At the r²SCAN level, an O vacancy with added H and F near the interface of Si4O5N2 on Si(001) (0.3 Å into the amorphous Si4O5N2 from interface 1) (remark: one site in one model; one charge is only metastable; its depth differs with its charge; the same calculation in HSE06 missed its lab check) shows a transition level above valence band of Si (+1/0) of -1.35 eV.
At the HISS level, H interstitial near the SiO2–Si(111) interface (0.8 Å into the amorphous SiO2 from interface 2, bonded to 1 O at charge +1, bonded to 1 Si at charge -1) (remark: one site in one model; a metastable level in HSE06; its rebonding leaves an atom further out short of a bond; the same calculation in HSE06 missed its lab check) shows a transition level above valence band of Si (+1/0) of 0.88 eV and a transition level above valence band of Si (0/-1) of 1.02 eV.
According to HSE06, O interstitial near the interfaces of HfO2 on SiO2 on Si(110) (4.1 Å into the amorphous HfO2 from interface 3, the second interface of SiO2 with HfO2, bonded to 2 Hf + 1 O at charge 0, bonded to 3 Hf at charge -2) (remark: one site in one model; one charge is only metastable; the defect moves or rebonds away from this site; its depth differs with its charge; this method missed its lab check) has a transition level above valence band of Si (0/-2) of -1.44 eV, a transition level below conduction band of Si (0/-2) of 2.57 eV, a transition level above valence band of amorphous HfO2 (0/-2) of 1.26 eV, a transition level below conduction band of amorphous HfO2 (0/-2) of 4.29 eV, a transition level above valence band of amorphous SiO2 (0/-2) of 1.80 eV and a transition level below conduction band of amorphous SiO2 (0/-2) of 5.67 eV.
At the HISS level, a silicon vacancy (V_Si) in the vicinity of the Si(001)-Si3N4 interface (3.8 Å into the Si from interface 1, at a site bonded to 4 Si) (remark: one site in one model; a metastable level in HSE06; includes a wider rearrangement of the stack; the same calculation in HSE06 missed its lab check) shows a transition level above valence band of Si (+2/+1) of 0.28 eV.